Relaxed structures from a DFT study of interstitial O near the interface of amorphous HfO2 on amorphous Al2O3

They can include metastable forms and reference structures, such as a clean host or a free molecule. Learned potentials proposed many of the starting structures, and made any amorphous part.

A periodic cell (Al52Hf40O159, charge -1, net moment 1 μB), relaxed in HSE06:
251
Lattice="11 0 0 0 11 0 0 0 23.3476" pbc="T T T"
O 6.577 2.656 0.015
O 0.695 4.477 0.124
Al 3.409 7.099 0.102
Hf 10.962 6.512 0.231
Hf 1.17 9.501 0.308
Hf 4.648 2.201 0.443
O 2.401 0.155 0.468
O 9.613 2.973 0.525
O 3.793 5.411 0.632
O 6.987 7.176 0.64
Hf 8.128 1.69 0.856
Hf 4.438 9.995 1.025
O 8.842 10.799 0.986
O 1.353 7.645 1.226
Hf 8.007 8.891 1.166
O 9.819 7.968 1.327
O 4.425 7.743 1.514
O 0.928 1.864 1.61
O 7.491 4.927 1.612
O 6.292 9.952 1.724
Hf 5.511 5.755 1.882
O 4.337 0.983 1.988
O 5.053 3.652 2.025
Hf 0.034 3.666 2.102
O 10.225 5.527 2.065
O 0.594 9.968 2.187
O 3.064 9.751 2.533
Hf 2.22 0.638 2.685
O 7.056 1.506 2.693
O 1.682 4.312 2.926
Hf 0.144 8.099 2.985
O 8.069 9.078 3.263
Hf 8.524 5.256 3.374
O 9.525 3.385 3.507
O 6.788 6.483 3.479
O 4.325 6.112 3.632
O 1.822 7.119 3.633
Hf 3.623 8.071 3.572
Hf 5.274 2.533 3.684
Hf 6.889 10.662 3.711
O 3.44 1.674 4.093
O 9.64 6.998 4.106
O 5.119 9.465 4.1
O 7.017 3.875 4.29
O 1.159 0.816 4.369
Hf 2.598 5.088 4.437
O 8.832 0.377 4.49
O 4.465 3.993 4.834
O 0.085 9.007 4.809
Hf 7.697 7.865 4.865
Hf 8.405 2.342 4.953
O 6.372 1.424 5.177
Hf 10.688 10.928 5.37
O 1.867 3.493 5.502
Hf 5.848 5.472 5.52
O 7.96 5.872 5.558
O 3.375 8.086 5.593
O 6.958 9.776 5.634
O 5.97 7.477 5.932
Hf 2.515 1.537 5.978
O 10.239 1.895 6.032
O 1.553 6.045 5.956
O 10.282 5.107 6.103
Hf 10.676 7.207 6.104
Hf 4.89 9.307 6.211
O 4.135 0.227 6.259
O 8.969 8.466 6.289
O 1.371 10.974 6.723
O 8.238 3.137 6.785
O 4.108 5.603 6.824
O 4.28 2.844 6.856
Hf 0.841 4.237 7.066
Hf 5.689 1.239 7.288
O 1.018 8.223 7.335
O 6.509 5.005 7.403
Hf 8.61 5.045 7.421
Hf 2.791 7.072 7.425
Hf 7.994 9.851 7.449
O 9.937 10.607 7.381
O 7.761 0.838 7.588
O 1.64 2.407 7.783
O 9.768 6.806 7.887
O 5.896 10.195 7.892
Hf 9.522 1.793 7.992
O 3.808 8.742 8.026
O 10.196 3.803 8.353
O 1.651 5.546 8.381
Hf 0.716 9.966 8.368
Hf 4.914 4.394 8.495
O 4.037 1.006 8.844
O 5.987 2.604 8.76
O 0.013 0.837 9.34
O 8.317 9.131 9.277
O 4.18 6.087 9.444
O 3.301 3.615 9.536
O 8.42 5.458 9.473
Hf 4.32 10.051 9.537
Hf 2.206 1.807 9.664
O 2.171 10.473 9.704
Hf 9.465 7.349 9.83
O 8.917 2.227 9.912
O 0.01 8.734 9.907
O 5.737 8.557 10.162
Hf 2.274 5.321 10.286
O 2.264 7.395 10.265
O 5.896 0.075 10.508
O 0.96 3.758 10.526
Hf 9.563 4.077 10.488
Hf 5.45 2.052 10.685
O 5.643 4.111 10.715
O 10.543 6.029 10.997
Hf 7.281 9.636 11.025
Hf 4.442 7.301 11.053
Hf 10.188 0.889 11.265
O 3.619 1.672 11.31
Hf 1.509 8.95 11.44
O 3.614 9.173 11.357
O 8.405 7.881 11.479
O 1.237 1.45 11.612
O 8.272 0.313 11.715
O 8.227 4.476 12.008
Al 6.496 4.816 12.025
O 10.166 2.768 12.057
O 3.216 5.879 12.095
O 6.119 6.558 12.063
O 10.912 10.139 12.121
Al 0.868 3.217 12.225
O 6.377 2.106 12.567
Al 2.673 1.227 12.765
Al 10.727 6.28 12.76
O 1.076 7.471 12.89
Al 7.493 7.366 12.959
O 6.88 9.124 12.979
O 0.617 4.787 13.121
Al 8.053 1.368 13.242
O 2.046 10.462 13.253
O 2.163 2.897 13.417
O 9.052 6.339 13.558
O 4.164 0.651 13.661
O 9.775 0.783 13.651
Al 2.694 6.575 13.674
O 6.544 4.614 13.818
Al 8.331 4.568 13.937
Al 0.248 10.686 13.891
O 3.516 8.181 13.968
Al 5.565 1.585 14.079
O 8.577 2.832 14.233
Al 3.526 10.019 14.261
O 6.954 0.512 14.44
O 4.324 5.877 14.527
Al 6.793 9.749 14.634
Al 1.455 4.064 14.71
O 6.722 7.315 14.728
O 0.782 1.187 14.93
Al 10.138 2.118 14.905
Al 4.868 7.543 15.023
Al 5.359 4.618 15.102
O 1.889 5.813 15.118
O 5.184 2.817 15.324
O 5.136 9.51 15.259
O 10.743 9.65 15.253
O 10.764 3.804 15.359
O 8.155 9.196 15.629
O 8.363 5.196 15.787
O 2.989 10.762 15.794
Al 8.145 7.312 15.889
O 2.334 3.166 16.021
Al 2.12 1.308 16.063
O 9.912 7.084 16.229
O 9.534 1.204 16.298
Al 10.164 5.169 16.45
Al 9.27 10.405 16.377
Al 10.985 8.46 16.547
O 4.285 7.387 16.687
Al 2.163 6.228 16.849
O 5.789 4.867 16.867
Al 4.293 10.288 16.997
Al 5.431 2.403 17.102
O 1.553 7.904 17.197
O 5.201 0.74 17.263
O 7.175 2.828 17.35
Al 7.572 4.632 17.313
O 0.62 5.505 17.405
O 7.309 7.15 17.486
Al 8.428 1.63 17.563
O 7.952 10.951 17.627
O 10.285 9.702 17.686
O 2.395 1.515 17.773
Al 2.483 3.357 17.805
Al 5.576 7.62 17.825
O 9.497 4.324 17.922
O 3.118 5.173 17.911
O 5.493 9.343 18.033
O 2.924 10.037 18.235
O 4.338 3.156 18.382
Al 4.835 4.965 18.441
Al 2.061 8.639 18.732
Al 6.856 10.195 18.727
O 1.109 3.542 18.969
O 9.079 1.994 19.127
Al 0.067 5.04 19.081
O 7.547 5.093 19.053
O 5.263 6.566 19.175
Al 2.619 0.477 19.269
Al 7.967 6.914 19.26
Al 10.598 10.353 19.338
O 9.698 6.787 19.494
O 7.638 8.8 19.506
O 0.796 0.599 19.588
Al 8.738 3.785 19.565
O 0.606 8.947 19.704
O 2.978 7.888 20.018
O 6.635 0.397 20.073
O 1.049 6.198 20.083
Al 0.94 2.283 20.191
O 2.703 1.982 20.285
O 5.282 4.408 20.26
Al 3.919 3.208 20.43
Al 8.219 1.217 20.528
O 10.173 4.176 20.543
Al 10.927 7.521 20.48
O 9.378 10.74 20.527
O 3.687 10.605 20.589
O 7.745 2.996 20.813
Al 2.633 6.29 20.877
Al 5.688 6.035 20.975
O 7.227 6.916 20.988
Al 5.231 0.251 21.238
O 2.944 4.523 21.204
Al 7.217 8.655 21.213
Al 3.944 8.847 21.182
O 5.006 2.224 21.461
O 5.629 9.338 21.465
Al 6.354 3.418 21.692
O 4.321 6.93 21.756
O 0.436 2.408 21.894
O 10.968 8.025 22.186
O 8.321 1.046 22.287
Al 10.303 3.815 22.354
O 6.349 5.034 22.419
Al 9.372 10.632 22.402
O 8.305 9.178 22.458
O 1.977 6.362 22.567
O 9.359 5.443 22.733
O 0.097 10.934 22.772
O 3.164 8.882 22.888
O 5.075 0.327 23.005
Al 2.493 4.551 22.987
Al 1.28 1.487 23.216
O 2.799 2.785 23.272
Al 7.725 5.69 23.335

A periodic cell (Al52Hf40O159, charge -2), relaxed in HSE06:
251
Lattice="11 0 0 0 11 0 0 0 23.3476" pbc="T T T"
Al 7.731 5.699 0
O 0.707 4.503 0.13
Al 3.378 7.145 0.115
Hf 10.962 6.541 0.237
Hf 1.18 9.544 0.332
Hf 4.672 2.224 0.432
O 2.414 0.193 0.47
O 9.632 2.991 0.531
O 3.775 5.46 0.64
O 6.982 7.188 0.643
Hf 8.153 1.7 0.853
Hf 4.443 10.017 1.027
O 8.86 10.801 0.973
O 1.366 7.673 1.218
Hf 8.002 8.912 1.175
O 9.817 7.986 1.328
O 4.42 7.812 1.484
O 0.951 1.902 1.615
O 7.502 4.947 1.618
O 6.297 9.981 1.727
O 5.088 3.669 1.945
Hf 5.501 5.792 1.87
O 4.36 1.023 1.988
Hf 0.058 3.7 2.124
O 10.23 5.55 2.068
O 0.584 9.992 2.196
O 3.057 9.805 2.523
Hf 2.245 0.693 2.709
O 7.1 1.517 2.676
O 1.691 4.352 2.956
Hf 0.127 8.132 3.002
O 8.059 9.091 3.269
Hf 8.529 5.262 3.382
O 9.546 3.398 3.512
O 6.778 6.476 3.487
O 4.303 6.226 3.573
O 1.789 7.174 3.646
Hf 3.593 8.13 3.586
Hf 5.279 2.569 3.655
Hf 6.881 10.69 3.729
O 3.468 1.691 4.11
O 9.623 7.013 4.113
O 5.115 9.481 4.105
O 7.048 3.876 4.28
O 1.176 0.843 4.374
O 8.845 0.39 4.509
Hf 2.631 5.132 4.471
O 4.488 4.094 4.606
O 0.043 9.035 4.826
Hf 7.68 7.88 4.876
Hf 8.401 2.35 4.952
O 6.369 1.422 5.14
Hf 5.825 5.479 5.445
Hf 10.718 10.971 5.382
O 1.903 3.509 5.51
O 7.932 5.888 5.566
O 3.344 8.104 5.603
O 6.951 9.783 5.643
O 5.946 7.475 5.923
Hf 2.598 1.587 6.037
O 1.482 6.052 5.954
O 10.251 1.937 6.054
O 10.213 5.084 6.084
Hf 10.64 7.189 6.107
Hf 4.883 9.286 6.235
O 4.134 0.186 6.261
O 8.934 8.446 6.324
O 3.998 5.558 6.644
O 8.206 3.124 6.79
O 1.39 10.995 6.751
O 4.269 2.731 6.892
Hf 0.775 4.199 7.021
Hf 5.621 1.253 7.312
O 6.418 4.966 7.348
O 0.998 8.207 7.338
Hf 8.539 5.032 7.42
Hf 2.752 7.044 7.448
O 9.929 10.616 7.378
Hf 7.974 9.865 7.459
O 7.738 0.845 7.609
O 1.615 2.415 7.808
O 9.753 6.765 7.893
O 5.885 10.168 7.916
Hf 9.495 1.789 8.002
O 3.809 8.697 8.043
Hf 4.755 4.227 8.262
O 1.642 5.452 8.341
O 10.145 3.801 8.358
Hf 0.704 9.957 8.352
O 5.974 2.614 8.809
O 4.014 0.936 8.886
O 0.018 0.819 9.348
O 4.144 5.997 9.302
O 8.32 9.137 9.285
O 8.373 5.443 9.478
O 3.288 3.55 9.587
Hf 4.33 10.008 9.56
Hf 2.197 1.754 9.669
O 2.152 10.408 9.734
Hf 9.435 7.337 9.823
O 8.919 2.204 9.932
O 10.988 8.71 9.893
O 2.229 7.337 10.135
O 5.769 8.513 10.144
Hf 2.261 5.274 10.248
O 0.905 3.768 10.533
Hf 9.548 4.069 10.488
O 5.873 0.04 10.559
Hf 5.423 2.064 10.718
O 5.534 4.056 10.912
Hf 4.488 7.189 10.927
O 10.502 6.026 10.999
Hf 7.279 9.634 11.034
Hf 10.191 0.876 11.268
O 3.602 1.604 11.326
O 3.617 9.03 11.329
Hf 1.509 8.896 11.375
O 8.396 7.871 11.487
O 1.225 1.453 11.625
O 8.285 0.289 11.732
O 8.226 4.469 12.033
O 10.149 2.753 12.072
Al 6.493 4.797 12.087
O 3.21 5.911 12.052
O 6.121 6.54 12.064
O 10.938 10.119 12.108
Al 0.849 3.213 12.227
O 6.404 2.058 12.601
Al 2.666 1.22 12.784
Al 10.716 6.275 12.753
O 1.079 7.451 12.86
Al 7.484 7.361 12.96
O 6.881 9.118 12.992
O 0.599 4.783 13.127
Al 8.06 1.348 13.257
O 2.062 10.461 13.255
O 2.161 2.908 13.412
O 9.051 6.343 13.575
Al 2.697 6.589 13.645
O 4.165 0.654 13.694
O 9.787 0.761 13.662
O 6.57 4.611 13.869
Al 0.268 10.666 13.874
Al 8.353 4.554 13.951
O 3.487 8.185 14.024
Al 5.582 1.564 14.104
O 8.592 2.816 14.254
Al 3.522 10.015 14.278
O 6.973 0.493 14.481
O 4.333 5.868 14.51
Al 6.8 9.729 14.649
Al 1.461 4.071 14.704
O 6.719 7.316 14.738
O 0.802 1.183 14.922
Al 10.157 2.105 14.904
Al 4.861 7.535 15.025
Al 5.356 4.609 15.117
O 1.903 5.818 15.104
O 10.761 9.642 15.248
O 5.193 2.806 15.345
O 5.14 9.504 15.279
O 10.776 3.797 15.367
O 8.172 9.182 15.635
O 8.385 5.195 15.8
O 2.995 10.765 15.811
Al 8.159 7.299 15.884
O 2.345 3.172 16.018
Al 2.132 1.315 16.063
O 9.928 7.08 16.234
O 9.562 1.198 16.307
Al 9.284 10.401 16.37
Al 10.184 5.168 16.454
Al -0.001 8.457 16.545
O 4.285 7.361 16.692
Al 2.193 6.236 16.836
O 5.799 4.864 16.876
Al 4.302 10.29 17.004
Al 5.448 2.399 17.119
O 1.569 7.908 17.193
O 5.217 0.736 17.292
Al 7.583 4.633 17.317
O 7.194 2.827 17.358
O 0.646 5.508 17.398
O 7.317 7.144 17.483
Al 8.45 1.627 17.564
O 7.963 10.95 17.622
O 10.3 9.704 17.682
O 2.407 1.524 17.773
Al 2.493 3.365 17.803
Al 5.584 7.614 17.821
O 9.523 4.329 17.931
O 3.133 5.171 17.907
O 5.5 9.336 18.031
O 2.931 10.044 18.239
O 4.351 3.157 18.391
Al 4.846 4.966 18.45
Al 2.068 8.645 18.729
Al 6.86 10.2 18.72
O 1.12 3.548 18.97
O 9.107 1.992 19.126
Al 0.081 5.049 19.077
O 7.564 5.094 19.053
O 5.272 6.569 19.177
Al 2.629 0.488 19.271
Al 7.974 6.917 19.259
Al 10.61 10.357 19.335
O 9.706 6.792 19.487
O 7.645 8.803 19.498
O 0.805 0.608 19.588
Al 8.759 3.788 19.564
O 0.615 8.951 19.702
O 2.991 7.9 20.01
O 6.65 0.401 20.069
O 1.061 6.212 20.072
Al 0.946 2.294 20.195
O 2.708 1.995 20.287
O 5.29 4.42 20.264
Al 3.923 3.221 20.438
Al 8.237 1.218 20.524
O 10.187 4.184 20.548
Al 10.931 7.527 20.479
O 9.387 10.732 20.52
O 3.699 10.623 20.581
O 7.749 2.995 20.79
Al 2.642 6.309 20.876
Al 5.688 6.049 20.986
O 7.231 6.923 20.984
Al 5.244 0.26 21.234
O 2.953 4.543 21.204
Al 7.223 8.663 21.207
Al 3.947 8.863 21.18
O 5.635 9.347 21.446
O 5.019 2.235 21.452
Al 6.371 3.427 21.683
O 4.32 6.949 21.758
O 0.454 2.429 21.899
O 10.946 8.033 22.178
O 8.359 1.06 22.277
Al 10.318 3.834 22.367
O 6.358 5.042 22.42
Al 9.385 10.631 22.402
O 8.298 9.19 22.458
O 1.97 6.388 22.554
O 9.364 5.456 22.735
O 0.108 10.951 22.765
O 3.153 8.917 22.869
O 5.093 0.335 22.997
Al 2.499 4.582 22.991
Al 1.305 1.524 23.224
O 6.611 2.653 23.336
O 2.818 2.817 23.267

A periodic cell (Al52Hf40O158), relaxed in r2SCAN:
250
Lattice="11 0 0 0 11 0 0 0 23.3476" pbc="T T T"
O 6.584 2.672 0.032
O 0.686 4.488 0.114
Al 3.341 7.144 0.132
Hf 10.965 6.534 0.219
Hf 1.167 9.532 0.301
O 2.416 0.173 0.483
Hf 4.654 2.218 0.455
O 9.604 2.995 0.51
O 6.953 7.219 0.637
O 3.754 5.453 0.652
Hf 8.128 1.702 0.865
Hf 4.416 10.007 1.039
O 8.854 10.812 1.006
O 1.377 7.664 1.227
Hf 7.999 8.929 1.182
O 9.807 7.976 1.337
O 4.4 7.802 1.511
O 0.917 1.86 1.608
O 7.524 4.978 1.58
Hf 5.504 5.806 1.806
O 6.275 9.985 1.754
O 4.34 1.026 2.026
O 5.061 3.698 2.011
Hf 0.018 3.649 2.063
O 10.253 5.545 2.068
O 0.58 9.992 2.186
O 3.05 9.788 2.576
Hf 2.233 0.68 2.713
O 7.071 1.54 2.716
O 1.697 4.288 2.851
Hf 0.143 8.139 2.972
Hf 8.571 5.283 3.31
O 8.057 9.112 3.281
O 9.514 3.389 3.48
O 6.811 6.493 3.468
O 4.337 6.186 3.58
Hf 3.6 8.102 3.618
Hf 5.242 2.597 3.696
O 1.785 7.107 3.659
Hf 6.848 10.696 3.726
O 3.454 1.723 4.141
O 9.63 7.037 4.093
O 5.098 9.45 4.134
O 7.011 3.901 4.247
Hf 2.571 5.107 4.345
O 1.18 0.84 4.398
O 8.829 0.383 4.512
O 4.428 4.136 4.804
O 0.084 9.032 4.817
Hf 8.388 2.342 4.926
Hf 7.684 7.9 4.864
O 6.343 1.44 5.159
Hf 5.939 5.453 5.286
Hf 10.704 10.961 5.373
O 1.894 3.492 5.468
O 7.983 5.878 5.545
O 3.369 8.004 5.67
O 6.938 9.767 5.651
O 5.941 7.425 5.913
O 10.229 1.958 6.033
O 10.272 5.112 6.034
O 1.662 6.014 6.018
Hf 2.585 1.572 6.059
Hf 10.624 7.188 6.054
O 4.136 0.185 6.254
O 8.961 8.455 6.306
Hf 4.882 9.255 6.26
O 8.159 3.159 6.765
O 1.388 10.985 6.765
Hf 0.796 4.183 6.995
O 4.348 2.811 7.077
Hf 5.618 1.243 7.302
O 6.235 5.003 7.261
O 0.915 8.262 7.347
Hf 8.538 5.045 7.392
O 9.914 10.647 7.367
O 7.735 0.854 7.545
Hf 7.97 9.874 7.453
Hf 2.532 7.203 7.636
O 1.621 2.411 7.8
O 9.759 6.751 7.862
O 5.891 10.162 7.937
Hf 9.471 1.809 7.981
O 3.783 8.745 8.06
O 10.127 3.82 8.315
O 1.632 5.422 8.335
Hf 0.651 10.05 8.403
Hf 5.016 4.077 8.622
O 3.973 0.902 8.862
O 6.117 2.412 8.96
O 4.205 5.966 9.205
O 0.004 0.852 9.341
O 8.348 9.153 9.274
O 8.319 5.431 9.432
O 3.262 3.573 9.608
Hf 4.308 10.01 9.579
Hf 2.221 1.769 9.671
Hf 9.431 7.336 9.794
O 2.127 10.423 9.776
O 8.912 2.208 9.918
O 2.218 7.352 9.889
O 10.976 8.714 9.885
O 5.806 8.507 10.11
Hf 2.236 5.264 10.23
O 0.877 3.774 10.507
Hf 9.545 4.068 10.468
O 5.842 10.972 10.636
O 5.6 4.043 10.781
Hf 4.548 7.162 10.845
Hf 5.532 1.936 10.878
O 10.503 6.025 10.955
Hf 7.314 9.608 11.039
Hf 10.181 0.898 11.279
O 3.651 1.619 11.33
O 3.604 8.955 11.289
Hf 1.491 8.911 11.363
O 8.398 7.841 11.464
O 1.247 1.47 11.61
O 8.259 0.319 11.732
O 8.226 4.448 12
O 3.199 5.97 11.97
O 6.129 6.519 12.02
O 10.155 2.768 12.066
Al 6.499 4.779 12.052
O 10.942 10.13 12.086
Al 0.862 3.226 12.216
O 6.42 2.094 12.688
Al 10.713 6.274 12.723
Al 2.682 1.232 12.786
O 1.079 7.454 12.794
Al 7.49 7.339 12.959
O 6.909 9.104 12.987
O 0.626 4.802 13.095
O 2.076 10.456 13.219
Al 8.084 1.338 13.306
O 2.189 2.928 13.394
O 9.054 6.324 13.54
O 9.808 0.765 13.648
Al 2.713 6.594 13.616
O 4.185 0.648 13.69
O 6.567 4.609 13.837
Al 0.286 10.666 13.876
Al 8.354 4.551 13.956
O 3.478 8.188 14.01
Al 5.585 1.543 14.192
O 8.606 2.816 14.266
Al 3.523 10.006 14.272
O 6.991 0.474 14.503
O 4.339 5.868 14.458
Al 1.487 4.087 14.7
O 6.722 7.303 14.727
Al 6.808 9.706 14.656
O 0.826 1.19 14.904
Al 10.182 2.114 14.916
Al 4.857 7.536 15.013
Al 5.361 4.622 15.108
O 1.917 5.837 15.086
O 10.773 9.638 15.237
O 10.794 3.81 15.347
O 5.143 9.488 15.267
O 5.191 2.825 15.36
O 8.181 9.171 15.64
O 8.383 5.198 15.784
O 2.986 10.754 15.8
Al 8.16 7.296 15.896
O 2.359 3.178 16.013
Al 2.144 1.315 16.069
O 9.935 7.077 16.221
O 9.574 1.196 16.308
Al 10.201 5.179 16.445
Al 9.283 10.395 16.383
Al 0.011 8.454 16.54
O 4.273 7.343 16.682
Al 2.228 6.254 16.83
O 5.802 4.88 16.872
Al 4.294 10.29 17.004
Al 5.45 2.409 17.134
O 5.222 0.739 17.227
O 1.58 7.917 17.192
Al 7.591 4.639 17.311
O 7.198 2.832 17.35
O 0.67 5.511 17.384
O 7.313 7.149 17.487
Al 8.451 1.628 17.565
O 7.968 10.946 17.633
O 10.301 9.692 17.683
O 2.426 1.53 17.778
Al 2.499 3.376 17.801
Al 5.573 7.614 17.821
O 9.526 4.348 17.923
O 3.149 5.174 17.916
O 5.496 9.339 18.026
O 2.935 10.051 18.244
O 4.364 3.154 18.414
Al 4.865 4.969 18.464
Al 2.069 8.651 18.733
Al 6.86 10.193 18.733
O 1.124 3.55 18.964
O 9.083 2.01 19.136
Al 0.092 5.051 19.061
O 7.554 5.094 19.054
O 5.283 6.579 19.194
Al 2.626 0.489 19.282
Al 7.959 6.918 19.272
Al 10.604 10.36 19.335
O 9.691 6.817 19.494
O 7.619 8.791 19.528
O 0.796 0.615 19.576
Al 8.752 3.801 19.571
O 0.622 8.965 19.717
O 2.997 7.896 20.008
O 6.634 0.412 20.068
O 1.052 6.219 20.071
Al 0.939 2.296 20.189
O 2.701 1.99 20.308
O 5.301 4.42 20.287
Al 3.927 3.211 20.438
Al 8.217 1.232 20.536
O 10.191 4.201 20.535
Al 10.926 7.54 20.48
O 9.378 10.748 20.525
O 3.694 10.619 20.6
O 7.772 3.027 20.849
Al 2.633 6.304 20.87
Al 5.667 6.055 21.008
O 7.237 6.9 21.04
O 2.95 4.536 21.206
Al 7.215 8.651 21.241
Al 3.945 8.859 21.188
Al 5.239 0.265 21.255
O 5.018 2.23 21.471
O 5.632 9.349 21.492
Al 6.356 3.439 21.708
O 4.304 6.953 21.779
O 0.433 2.422 21.893
O 10.964 8.059 22.192
O 8.3 1.036 22.297
Al 10.299 3.835 22.334
Al 9.377 10.638 22.395
O 6.3 5.051 22.475
O 8.314 9.183 22.474
O 1.951 6.377 22.554
O 9.363 5.479 22.719
O 0.101 10.962 22.765
O 3.136 8.912 22.881
O 5.08 0.339 23.03
Al 2.484 4.566 22.985
Al 1.296 1.502 23.207
O 2.8 2.802 23.282
Al 7.72 5.753 23.29
